{"formula": "orthorhombic IrSi(010) on a tetragonal BaTiO3(110) substrate", "xc": "r2SCAN+rVV10 with HSE06 band edges", "remark": "this method failed a lab check: a barrier's change between two metals on one substrate", "electron barrier [eV]": 0.0329, "hole barrier [eV]": 3.25}
{"formula": "monoclinic TaAs2(100) on a monoclinic Ta2O5(110) substrate, fit 2", "xc": "r2SCAN+rVV10 with HSE06 band edges", "remark": "this method failed a lab check: a barrier's change between two metals on one substrate", "electron barrier [eV]": 1.62, "hole barrier [eV]": 3.07}
{"formula": "fcc Au(111) on an orthorhombic TiP2S6(100) substrate", "xc": "r2SCAN+rVV10 with HSE06 band edges", "remark": "this method failed a lab check: a barrier's change between two metals on one substrate", "electron barrier [eV]": 0.518, "hole barrier [eV]": 1.81}
{"formula": "Rh(001)/lithium niobate-structured LiNbO3(11−20)", "xc": "r2SCAN+rVV10 with HSE06 band edges", "electron barrier [eV]": 1.32}
{"formula": "fcc Au(111) on a trigonal BaMg2P2(10-11) substrate, fit 4", "xc": "r2SCAN+rVV10 with HSE06 band edges", "remark": "this method failed a lab check: a barrier's change between two metals on one substrate", "electron barrier [eV]": 0.601, "hole barrier [eV]": 1.16}
{"formula": "Y3Si5 contact to GaSb(110)", "xc": "r2SCAN with HSE06 band edges", "remark": "this method failed a lab check: a barrier's change between two contacts on one III–V crystal; this method failed a lab check: a barrier's change between two nitrides or other such compounds on Si or Ge", "electron barrier [eV]": 0.341, "hole barrier [eV]": 0.196}
{"formula": "A15 Nb3Au(110) on an orthorhombic Na2S5(011) substrate, fit 2", "xc": "r2SCAN+rVV10 with HSE06 band edges", "remark": "this method failed a lab check: a barrier's change between two metals on one substrate", "electron barrier [eV]": 1.94, "hole barrier [eV]": 0.838}
{"formula": "CoSi2 contact to Ge(001)", "xc": "r2SCAN with HSE06 band edges", "electron barrier [eV]": 0.648, "hole barrier [eV]": 0.00491}